Q: What does rev-vdW-DF2 give for Hf(CpH)Cl2 adsorbed on Hf/N-terminated HfN(100)?
A: The shortest bond from adsorbate Hf to surface N is 2.15 Å, the shortest bond from adsorbate Hf to surface Hf is 3.11 Å, the shortest bond from adsorbate C to surface Hf is 2.57 Å, the shortest bond from adsorbate Cl to surface Hf is 2.62 Å, the longest Hf-C bond length within the adsorbate is 2.60 Å and the longest C-C bond length within the adsorbate is 1.56 Å.